## α-cristobalite SiO2(101) with 4.9 single silanols per nm², band of the O-H stretch of weakly hydrogen-bonded OH bonded to Si (the lower in wavenumber of 2 such; 2 modes per cell) at the reacting site before the step O-H* + SiMe3(NMe2) → O-SiMe3* + HNMe2, 1.6 nm² cell
rev-vdW-DF2 results
remark: not checked against measurements
infrared intensity (per cell, field normal to the surface): 33 km/mol